Computed values

Calculations on tetrakis(dimethylamido)hafnium adsorbed on a full inhibitor layer of CF3C2H4SH (bound by CF3C2H4SH → C3H4SF3* + ½ H2; 5.7 per nm²), less one molecule per cell, on bare Ru(0001) (1.57 nm² cell) with r²SCAN+rVV10 (remark: not checked against measurements; the reference layer relaxed to a lower form) yield an energy change on adsorption of the intact molecule (negative if bound) of -0.57 eV.
With optB88-vdW//r²SCAN+rVV10, we obtain for MoO2Br2 adsorbed on a full inhibitor layer of bis(dimethylamino)dimethylsilane (bound by SiMe2(NMe2)2 → SiC4H12N* + C2H6N*; 1.3 per nm²), less one molecule per cell, on bare W(110) slab (slab cell with a surface area of 1.48 nm²) (remark: not checked against measurements) an energy change on adsorption of the intact molecule (negative if bound) of -4.04 eV.